Simulation summary

According to PET-MAD, by classical dynamics, NaYSi2O4(OH)4 in P1 (element: H, temperature: 600, vacancies: 2) (remark: an upper limit) has a log10 of H's tracer diffusion coefficient (or its upper limit) at 600 K with 2% of its sites empty, in dynamics under a universal potential of -7.09 cm²/s and a log10 of H's ionic conductivity (or its upper limit) at 600 K with 2% of its sites empty, in dynamics under a universal potential of -2.20 S/cm.